PET-OMat-S (machine-learned potential) predicts that rhombohedral PtCoNi$_{2}$ in No. 160 has a bulk modulus B$_{0}$ of 206 GPa.

DFT-r2SCAN predicts that Ca6AuSiN2 in Fm-3m (on the lattice of Ca6SiGeN2) has a bulk modulus B$_{0}$ of 62 GPa.

PET-OMat-S (machine-learned potential) gives orthorhombic Cu$_{2}$NiSn in No. 38 a bulk modulus B$_{0}$ of 126 GPa.

rVV10 gives Ti2CTe2 in I4/mmm a bulk modulus B$_{0}$ of 46 GPa.

PET-OMat-S (machine-learned potential) predicts that Bi1 Fe2 O6 Ti1 in R3 has a bulk modulus B$_{0}$ of 139 GPa.

PET-OMAD-S (machine-learned potential) predicts that rhombohedral YSc$_{2}$InN$_{4}$ in No. 160 has a bulk modulus B$_{0}$ of 184 GPa.

Measurements on La (Fm-3m) find a bulk modulus of 23.1 GPa (fcc). optB86b-vdW gives fcc La in No. 225 a bulk modulus B$_{0}$ of 26 GPa.

PET-OMat-S (machine-learned potential) predicts that cubic Sc$_{3}$AlSi in No. 221 has a bulk modulus B$_{0}$ of 61 GPa.

DFT-PBEsol predicts that tetragonal Pb$_{2}$SnTiO$_{6}$ in No. 99 has a bulk modulus B$_{0}$ of 121 GPa.

SevenNet-0+D3(BJ) (machine-learned potential) gives tetragonal LaZnSbO in No. 129 a bulk modulus B$_{0}$ of 59 GPa.

DFT-r2SCAN predicts that orthorhombic ThAl in No. 63 has a bulk modulus B$_{0}$ of 72 GPa.

PET-MAD-S 1.6+D3(BJ) (machine-learned potential) predicts that ScBi2SbTe6 in R3m has a bulk modulus B$_{0}$ of 31 GPa.